First-principles data

Ag3TaS3Se (space group R3m)
functional: DFT (PBEsol)
K0: 28 GPa